[r2SCAN] V_O–2F complex near the interface of m-HfO2(001) on a-SiO2, 6.2 angstroms inside the SiO2 (amorphous) from interface 1 (remark: one site in one model; not checked against measurements): binding energy (positive if bound) relative to 2 separate atoms of interstitial F 4.7 Å into the amorphous SiO2 (Fermi level at mid-gap of monoclinic HfO2) = 5.35 eV, binding energy (positive if bound) relative to 2 separate atoms of interstitial F 4.7 Å into the amorphous SiO2 (Fermi level at the CBM of monoclinic HfO2) = 0.77 eV